DFT results

[PBEsol] NaKAuP (space group Ama2) (remark: doubtful): one-third of the trace of the high-frequency dielectric tensor = 9.012, directionally averaged long-wavelength refractive index = 3.002
[r2SCAN+rVV10] monoclinic Sc₂O₃, -1.5% uniaxial strain along [001]: calculated E_gap = 4.08 eV; vs experiment: unstrained Sc2O3 (Ia-3): band gap 6.0 eV (approximate)
[LDA] V₂NbSb (space group Ama2): electronic density of states near the Fermi level (within about 0.2 eV) = 0.691 states/eV per atom
[Stillinger-Weber (force field)] Cd2HgZnS4 (space group R3m), +1% uniaxial strain along [1-100]: energy relative to the unstrained structure = 0.717 meV/atom, uniaxial stress (tension positive) = 0.981 GPa